Calculated properties

According to r²SCAN+D4, Ca₄Zn₃Cu₃Al₂ (Pm) has a volume of 18.7 Å³/atom.

According to DFT-LDA, a (100) thin film of SrMgAg (thickness: approx. 8 Å, indexing: ordered cell) has a work function of 3.57 eV.

At the GGA-PBEsol level, the (010) surface of RhAsTe (P21/c) (12.3 Å film) shows a work function of 4.79 eV.

At the GGA-PBEsol level, ScTi₂N₃ (Immm) shows a lowest optical phonon at the zone centre (negative if imaginary) of 225.2 cm⁻¹.

At the r²SCAN level, the (100) surface of Zn₇Al (I4/mmm) (film thickness 3.9 Å) shows a density of states within about 0.2 eV of the Fermi level of 0.416 states/eV per atom.

At the r²SCAN+SOC level, the (112̄0) surface of SrLaPt₂P₂ (P3̄m1) (film thickness 6.2 Å) shows a work function of 3.64 eV.

At the PET-OMAD-S (machine-learned potential) level, an As-for-Te substitution (AsTe) (next to 3 Sc) in Sc₂GeSb₂Te₇ (P3̄m1) (1 of 21 replaced) (remark: doubtful: it includes the strain energy of another functional's geometry) shows a substitution energy of 1.06 eV.

At the r²SCAN+rVV10 level, a neutral Ba vacancy (next to 4 Br and 2 Ge) in Ba4GeBr4 (C2/m) (27-atom cell, from the pure elements) (remark: doubtful: it includes the strain energy of another functional's geometry) shows a formation energy of 3.11 eV.

At the r²SCAN level, Hf₆ZrN₇ (C2/m) shows a lattice constant a of 5.550 Å, a lattice constant b of 3.204 Å and a lattice constant c of 18.45 Å.

According to PET-OMat-S (machine-learned potential), the (101) surface of BaNiGe (P4/nmm) (11.3 Å film) has a surface energy of 0.45 J/m2.

At the HSE level, the (112̄0) surface of NaLi₂LaP₂ (P3̄m1) (film thickness 4.3 Å) shows a calculated smallest direct gap of 1.969 eV.

At the r²SCAN+D3(BJ)-ATM+SOC level, the (010) surface of Ag₂HgSnS₃Te (Cm) (film thickness 8.2 Å) (remark: doubtful: it includes the strain energy of another functional's geometry) shows a surface energy of 0.37 J/m2.